DFT results

A (010) slab of Na5InO4 in Pmmn (7.6 Å thick film) was studied in MACE-MPA-0+D3(BJ) (machine-learned potential), where its surface formation energy equals 0.91 J/m².
Within HSE06, LaScVAsO8 in I-4m2 is found to have a ρ_calc of 4.523 g/cc, a mean NN distance of 1.802 angstrom, a unit-cell parameter a of 7.143 angstrom, a lattice parameter c of 6.300 angstrom, an average distance from Sc to its 8 nearest neighbors of 2.312 angstrom and an average distance from La to its 8 nearest neighbors of 2.446 angstrom.
Within MS1, a (10-10) slab of Mg6MnGa2 in P-62m (20.8 Å thick film) (remark: not the ground state; doubtful: it includes the strain energy of another functional's geometry) is found to have a surface formation energy of 0.73 J/m².
TaFe4Al3 in P4/mmm was studied in r2SCAN, where its net spin moment equals 0.55 μB/atom.
Within HSE06, a hafnium dopant on a scandium site in MgScCrS4 in Imma (1 in every 4 substituted) (remark: doubtful: the moment doesn't fit the electron count, so bands are partly filled on this k-mesh) is found to have a calculated largest Eg near the Fermi energy of 2.135 eV, a calculated highest occupied to lowest unoccupied eigenvalue gap of 0.000 eV, a total spin moment ms of the cell of 12.5 μ_B and a highest spin moment of any atom of 3.133 μ_B.
Within PBEsol, a (10-11) slab of Co2Cu2Al in R-3m (6.6 Å thick film) is found to have a surface formation energy of 1.91 J/m².
Within PET-OMat-S (machine-learned potential), a neutral aluminum vacancy (site 3 of 4) in NbRu3Co2Al4 in P4mm (40-atom host supercell, chemical potentials taken from the elemental phases) is found to have a formation energy E_f of 4.20 eV.
Within HISS, a (001) slab of FeAu4 in I4/mmm (9.9 Å thick film) is found to have a workfunction of 5.02 eV.
Within PBEsol, In4Ag7AuBi2Sb2 in Cm is found to have a volume per atom of 21.8 A^3/atom.
Within r2SCAN, a cadmium dopant on a magnesium site in Mg2Pt6B in Fm-3m (1 in every 8 substituted) is found to have an electronic DOS in a window of about ±0.4 eV centered on the Fermi energy of 0.470 states/eV per atom.
ordered Mo0.5W0.5Co2Ni in Cmmm was studied in PBEsol, where its bulk elastic modulus equals 288 GPa.
A (110) slab of Heusler HfNi2Al (6.4 Å thick film) was studied in HSE06, where its electronic DOS in a window of about ±0.2 eV centered on the Fermi energy equals 0.359 states/eV per atom.
The (100) surface of Ba2Sr3Pd in Immm (8.8 Å film) was studied in PBEsol, where its calculated band gap Eg equals 0.00 eV.
Within HSE06, a neutral Cu interstitial in LaCu2Ga3 in P6/mmm (36-atom cell) is found to have an electronic DOS in a window of about ±0.4 eV centered on the Fermi energy of 0.261 states/eV per atom.
Within r2SCAN+rVV10, a (110) slab of NiCuAl2 in Fm-3m (8.2 Å thick film) is found to have a surface formation energy of 1.69 J/m².
Within PBEsol, TiNb2Si6 in C222 is found to have a volume per atom of 14.2 A^3/atom.